Computed values

According to rev-vdW-DF2, an isolated Al atom on TiN(111) capped with a complete layer of O on the lattice sites of the next N layer (remark: the same calculation in r2SCAN+rVV10 missed its lab check on barriers; an idealized termination) has a hopping diffusion barrier E_hop along the lowest-barrier direction of 0.404 eV.
At the DFT-PBEsol level, a single Cu adatom on two layers of pseudomorphic Ir on Ru(0001) (remark: not checked against measurements; the added element's arrangement is assumed) shows a hopping diffusion barrier E_hop along the lowest-barrier direction of 0.157 eV.
According to RPBE, an individual Rh atom on the (100) surface of Mo (remark: the same calculation in r2SCAN+rVV10 missed its lab check on barriers) has a hopping diffusion barrier E_hop along the lowest-barrier direction of 0.758 eV and an adatom migration barrier for hopping in the second most favourable direction of 0.819 eV.
According to DFT-PBEsol, Cu/Co(2 ML)/Cu(111) with the overlayer pseudomorphic, single adatom (remark: not checked against measurements; the added element's arrangement is assumed) has a hopping diffusion barrier E_hop along the lowest-barrier direction of 0.089 eV.